r²SCAN+rVV10 predicts that rs-Al0.67Sc0.33N doped with 8.33 cation% Hf and 8.33 anion% C (0 GPa, Al28Sc16Hf4C4N44 quasirandom supercell, single configuration) has an effective coordination number of N of 5.7, a mean bond length of N of 2.122 Å, an effective coordination number of C of 5.8 and a mean bond length of C of 2.142 Å. r²SCAN+rVV10 gives rs-Al0.67Sc0.33N doped with 4.17 cation% Hf and 4.17 anion% C (0 GPa, Al30Sc16Hf2C2N46 quasirandom supercell, single configuration) an effective coordination number of N of 5.8, a mean bond length of N of 2.111 Å, an effective coordination number of C of 5.9 and a mean bond length of C of 2.116 Å. r²SCAN+rVV10 gives sphalerite-type GaN with Be and Zr occupying 25% and 25% of the cation sublattice, respectively (0 GPa, Ga24Be12Zr12N48 quasirandom supercell, single configuration) an effective coordination number of N of 3.8 and a mean bond length of N of 1.935 Å. r²SCAN+rVV10 gives sphalerite-type GaN with Li and Hf occupying 4.17% and 8.33% of the cation sublattice, respectively (0 GPa, Ga42Hf4Li2N48 quasirandom supercell, single configuration) an effective coordination number of N of 3.9 and a mean bond length of N of 1.958 Å. r²SCAN+rVV10 gives layered hexagonal (held flat) AlN with Zn on 4.17% of the cation sites and Sn on 4.17% of the cation sites (stress-free, one quasi-random Al44Zn2Sn2N48 cell) an effective coordination number of N of 4.6 and a mean bond length of N of 1.954 Å. r²SCAN+rVV10 predicts that (Mg, Si) co-doped layered hexagonal GaN with 16.7% Mg and 16.7% Si on the cation sites, layers held flat (epitaxial constraint: wurtzite-phase (0001), biaxial strain -2%, single quasirandom configuration, Ga32Mg8Si8N48) has an effective coordination number of N of 3.1 and a mean bond length of N of 1.812 Å. r²SCAN+rVV10 gives HfO2 in the tetragonal P42/nmc structure with 3.12% N and 3.12% H on the anion sublattice (Hf32O60N2H2 supercell, cell shape and volume relaxed to zero stress) an effective coordination number of N of 3.8 and a mean bond length of N of 2.119 Å. r²SCAN+rVV10 predicts that sphalerite-type GaN with Ca and Ge occupying 25% and 25% of the cation sublattice, respectively (0 GPa, Ga24Ca12Ge12N48 quasirandom supercell, single configuration) has an effective coordination number of N of 3.3 and a mean bond length of N of 1.952 Å. r²SCAN+rVV10 predicts that (B, Gd) co-doped layered hexagonal AlN with 12.5% B and 12.5% Gd on the cation sites, layers held flat (0 GPa, Al36B6Gd6N48 quasirandom supercell, single configuration) has an effective coordination number of N of 3.1 and a mean bond length of N of 1.815 Å. r²SCAN+rVV10 predicts that zinc blende GaN with Be on 4.17% of the cation sites and Hf on 4.17% of the cation sites (stress-free, one quasi-random Ga44Be2Hf2N48 cell) has an effective coordination number of N of 4.0 and a mean bond length of N of 1.943 Å. r²SCAN+rVV10 predicts that layered hexagonal (held flat) AlN with Mg on 8.33% of the cation sites and Hf on 8.33% of the cation sites (clamped to the wurtzite phase's (0001) plane at -3% biaxial strain, one quasi-random Al40Mg4Hf4N48 cell) has an effective coordination number of N of 3.2 and a mean bond length of N of 1.790 Å. r²SCAN+rVV10 gives sphalerite-type GaN with Mg and Mo occupying 6.25% and 2.08% of the cation sublattice, respectively (0 GPa, Ga44Mg3MoN48 quasirandom supercell, single configuration) an effective coordination number of N of 3.9 and a mean bond length of N of 1.948 Å.